We ran r²SCAN+rVV10 on C30H28N6NiO4S2 (P-1) and found that its calculated Eg (direct) is 1.65 eV. We ran r²SCAN+rVV10 on Rb2LiGaAs2 (Ibam) and found that its calculated Eg (direct) is 1.57 eV. We ran hybrid DFT (HSE06) on Mg4Te3Se (R3m) and found that its calculated Eg (direct) is 2.84 eV, its calculated fundamental gap including spin–orbit effects is 2.55 eV and its calculated lowest direct bandgap including spin-orbit interaction is 2.55 eV. We ran hybrid DFT (HSE06) on K3RuO3 (Cmcm) and found that its calculated Eg (direct) is 2.54 eV. When Na2PbNp3S8 (R3m) is calculated with r²SCAN+rVV10, the calculated Eg (direct) is 0.94 eV and the calculated fundamental gap including spin–orbit effects is 0.79 eV. We ran hybrid DFT (HSE06) on CsNaMoO4·2H2O (P212121) and found that its calculated Eg (direct) is 6.25 eV and its calculated fundamental gap including spin–orbit effects is 6.22 eV. When C4H9N7 (P21/m) is calculated with hybrid DFT (HSE06), the calculated Eg (direct) is 6.58 eV and the calculated fundamental gap including spin–orbit effects is 6.46 eV. When Ba2OI2 (Ibam) is calculated with hybrid DFT (HSE06), the calculated Eg (direct) is 4.27 eV, the calculated fundamental gap including spin–orbit effects is 3.82 eV and the calculated lowest direct bandgap including spin-orbit interaction is 4.10 eV.